## F-terminated amorphous Al2O3 (7.2 F nm⁻²), F atom (bonded to Mo, and to Al of the surface) of intact adsorbed MoF6, coverage 0.90 per nm²
r²SCAN ΔSCF on r²SCAN+rVV10 geometries results
remark: its lab check passed, but had no case like this; one small patch, and a learned potential made the glass; the surface is metastable, as it has a lower form; at best metastable, as a reacted form is lower; less sure, as electrons probably drifted into a level that the hole pulls down
F 1s core-electron binding energy (CEBE) from the adsorbate-free substrate's vacuum level on a scale anchored to one measured line: 693.84 eV

## (-111)-oriented monoclinic HfO2 after surface hydroxylation (2.3 × 10¹⁴ terminal and 2.3 × 10¹⁴ bridging OH groups/cm²), F atom (bonded to Hf of the surface; accepting an H bond from O) of reacted XeF2 (split into Xe (on Hf) and 2 × F (on Hf)), coverage 0.76 per nm²
r²SCAN ΔSCF on r²SCAN+rVV10 geometries results
remark: its lab check passed, but had no case like this; other products may be lower
F 1s core-electron binding energy (CEBE) from the adsorbate-free substrate's vacuum level on a scale anchored to one measured line: 689.72 eV